{"formula": "hcp cobalt metal", "sg": "No. 194", "case": "vacancy-mediated In diffusion on the Co sublattice, path: the lowest for long-range travel", "xc": "PBEsol", "remark": "a rival form or path lies close; the same calculation in RPBE missed its lab check", "pressure derivative of the migration barrier, dE_m/dP [Å3]": 1.7, "strain derivative of the migration barrier for biaxial strain in the (001) plane (tensile positive) [meV/%]": -14, "(∂E_m/∂ε)_min over orientations, uniaxial stress along [100], tension positive [meV/%]": -44, "maximum strain derivative of the migration barrier over orientations, uniaxial stress along [100] (tensile strain positive) [meV/%]": 57}
{"formula": "zinc-blende Si0.5Ge0.5", "case": "(v(Si)–B(Ge)) defect complex, an ordered alloy, charge 0, C3v symmetry, local vibrational mode: the highest of 3, 2-fold degenerate", "xc": "PBEsol at r2SCAN's lattice", "remark": "may depend on the cell's size and k-points", "ω_harm [1/cm]": 689}
{"formula": "N at a subsurface interstitial site of Mo(111)", "case": "nitrogen overlayer of 5.8 atoms/nm² (3 per cell), most loosely bound atom at its most stable interstitial site within a depth of 2.15 Å, others left adsorbed", "xc": "rev-vdW-DF2", "lowest of the three vibrational frequencies of N (host atoms fixed) [1/cm]": 420, "middle of the three vibrational frequencies of N (host atoms fixed) [1/cm]": 518, "N vib. freq. (fixed host, max. of 3 modes) [1/cm]": 656}
{"formula": "amorphous SiBCN containing 8 atomic percent hydrogen (modeled as Si28B24N54C8H10)", "case": "reaction Si-N + HBr → Si-Br + H-N of one molecule with one Si-N bond, at one 1.69 Å bond picked as typical, with the attacked Si bonded to 3 N and 1 C, and the leaving N to 1 H and 2 Si at angles of 110° and 123° to the bond, in the product", "xc": "r2SCAN+rVV10", "remark": "the glass is a bond-switching model; other bonds change too; the molecule splits at another bond first", "r(Si_attacked–N_leaving) [Å]": 3.26, "r(Si_attacked–Br_molecule) [Å]": 2.27, "distance between the Br of the molecule and the transferred H [Å]": 3.14, "N(leaving)–H(transferred) distance [Å]": 1.02}
{"formula": "H-covered 2×2 AlN(0001) with adsorbed N adatoms", "case": "reaction Mg(C5H5)2(g) + H* → MgC5H5* + C5H6(g) (exchange with a surface group; the molecule's C atom bonds to the surface group's H atom, and the rest of the molecule stays on the surface) at a surface N adatom, surface cell area 1.00 nm²", "xc": "HSE06-D3(BJ)//r2SCAN+rVV10", "remark": "not checked against measurements; a higher saddle may lie on the way; the saddle covers only a later part of the step; the saddle covers only part of the step", "reverse barrier from the adsorbed products [eV]": 0.60}
{"formula": "hexagonal boron nitride", "case": "v(B) defect, total magnetic moment 1 μB for q = -2 and 0 μB for q = -3, metastable configuration at q = -3", "xc": "DD-r2SCAN", "remark": "an unsure charge correction", "ΔQ (-2/-3) [amu^½ Å]": 1.94, "largest shift in atomic position between the relaxed -2 and -3 charge states [Å]": 0.32}
{"formula": "pristine TiN(100) after an uptake of 11.2 Cl atoms nm⁻²", "case": "recoil ejection of TiCl from the surface, TiCl pushed outward along the surface normal as a whole, 1 Ti-N and 4 Ti-Cl bonds to the substrate, Ti 2.28 Å under the highest atom, 0.71 nm² surface cell, 0 K", "xc": "r2SCAN molecular dynamics", "remark": "not checked against measurements", "estimated outward kinetic energy E_k retained by TiCl after ejection by a recoil of 9.235 eV [eV]": 0.44, "estimated outward kinetic energy E_k retained by TiCl after ejection by a recoil of 11.92 eV [eV]": 3.46}
{"formula": "the reaction Al(hfac)Cl2* → AlCl2* + hfac* on Al/Cu-terminated θ-CuAl2(101)", "case": "hfac: hexafluoroacetylacetonate", "xc": "harmonic transition-state theory on rev-vdW-DF2", "remark": "this method missed its lab check on barriers; DFT didn't follow the whole path", "log10 of the reactive sticking coefficient at 300 °C": -0.1}